Simulation summary

Crystal	Symmetry	System	Method	Ionization energy [eV]
orthorhombic Ga$_{2}$GeO$_{5}$(110) surface	Pnnm, #58	top layer 2 O, then half a layer of Ga$_{2}$Ge$_{2}$O$_{2}$ and O, from the bulk band edges	HSE06 hybrid DFT	10.22
tetragonal MgCs$_{3}$H$_{5}$(110) surface	I4/mcm, #140	top layer Cs, then 2 H, from the bulk band edges	r2SCAN meta-GGA	3.15
rhombohedral Cu$_{3}$TeS$_{3}$Cl(11$\bar{2}$0) surface	R3m, #160	top layer CuTeSCl, then Cu, from the bulk band edges	r2SCAN meta-GGA	5.55
orthorhombic ordered Ga$_{0.5}$Al$_{0.5}$N(100) surface	Pmc2$_{1}$, #26	top layer GaN, then AlN, from the bulk band edges	r2SCAN meta-GGA	6.34
tetragonal AlMnSi(101) surface	I4mm, #107	top layer Al, then Mn, from the bulk band edges	r2SCAN meta-GGA	4.48
BaAg2O2	I41/amd	(100) surface, ending in half a plane of Ag over BaAgO2, from the bulk band edges	r2SCAN meta-GGA	4.16
orthorhombic ZnHg$_{2}$S$_{3}$(110) surface	Cmc2$_{1}$, #36	top layer HgS, then HgS, from the bulk band edges	r2SCAN meta-GGA	5.71
NaMo6Cl13	P-1	(001) surface, ending in Cl over Cl and Cl, from the bulk band edges	r2SCAN+U+rVV10	7.00
rhombohedral BiCr$_{3}$B$_{4}$O$_{12}$(11$\bar{2}$3) surface	R32, #155	top layer half a layer of O, then half a layer of Cr, B, 2 O (out of 3 O), half a layer of O, O, half a layer of B, Cr, 2 O, 2 O, B (out of BO) and 2 Cr, from the bulk band edges	r2SCAN+U	6.17
tetragonal Si$_{2}$BP(001) surface	I$\bar{4}$2d, #122	top layer BP, then 2 Si, from the bulk band edges	r2SCAN meta-GGA	5.24
orthorhombic SrSi$_{6}$N$_{8}$(010) surface	Imm2, #44	top layer 2 N, then N, from the bulk band edges	HSE06 hybrid DFT	6.65
cubic NiRbF$_{3}$(100) surface	Pm$\bar{3}$m, #221	top layer NiF$_{2}$, then RbF, from the bulk band edges	HSE06 hybrid DFT	8.36
cubic Au$_{3}$Y$_{3}$Sb$_{4}$(110) surface	I$\bar{4}$3d, #220	top layer half a layer of Sb, then YAu, from the bulk band edges	r2SCAN meta-GGA	4.94
monoclinic C$_{6}$H$_{8}$KN$_{5}$O$_{2}$(100) surface	C2/c, #15	top layer H, then H and H, from the bulk band edges	r2SCAN+rVV10	5.97
monoclinic Sr$_{4}$GaCN$_{5}$(001) surface	P2$_{1}$/c, #14	top layer half a layer of Sr, then half a layer of Sr, N, 2 N, Sr, SrGaCN, N, N, SrGaCN, Sr, 2 N, N and 2 Sr, from the bulk band edges	r2SCAN meta-GGA	2.17
monoclinic Ba$_{2}$SiTe$_{2}$S$_{2}$(10$\bar{4}$) surface	P2$_{1}$/m, #11	top layer Ba$_{0.5}$Te$_{0.5}$ (out of Ba$_{2}$SiTe$_{2}$S$_{2}$), then half a layer of Ba$_{2}$SiTe$_{2}$S$_{2}$, Ba$_{1.5}$SiTe$_{1.5}$S$_{2}$ (out of Ba$_{2}$SiTe$_{2}$S$_{2}$) and Ba$_{2}$SiTe$_{2}$S$_{2}$, from the bulk band edges	r2SCAN+rVV10	3.57
tetragonal ordered Hg$_{0.25}$Cd$_{0.75}$Te(001) surface	I$\bar{4}$2m, #121	top layer half a layer of Cd, then 2 Te, from the bulk band edges	r2SCAN+rVV10	5.18
CdZnGe2P4	I-4	(001) surface, ending in half a plane of P over CdGe, from the bulk band edges	HSE06 hybrid DFT	5.78
fergusonite NbGdO$_{4}$(010) surface	-	top layer 2 O, then Gd, from the bulk band edges	HSE06 hybrid DFT	8.30
Mg(H2SO4)2(HSO4)2	P21/c	(001) surface, ending in O over HO (out of HO2), H (out of HO2), O, O, half a plane of S, HO, 2 O (out of HO2), O (out of HO2) and Mg, from the bulk band edges	r2SCAN+rVV10	8.64
LiBS2O8	Pc	(010) surface, ending in half a plane of O over O, O, O, S, B, Li, O, S, 2 O, O, O, 2 O, S, O, Li, B, S, O, O, O, 2 O and O, from the bulk band edges	HSE06 hybrid DFT	10.38
orthorhombic GaLa$_{3}$O$_{6}$(110) surface	Cmc2$_{1}$, #36	top layer O, then La, O and Ga, from the bulk band edges	r2SCAN meta-GGA	5.09
monoclinic ordered Cd$_{0.5}$Zn$_{0.5}$Te(31$\bar{3}$) surface	Cm, #8	top layer CdZnTe$_{2}$, then CdZnTe$_{2}$, from the bulk band edges	HSE06 hybrid DFT	5.61
AgSbSO2F6	P21/c	(10-1) surface, ending in 4 F over F, from the bulk band edges	r2SCAN meta-GGA	7.55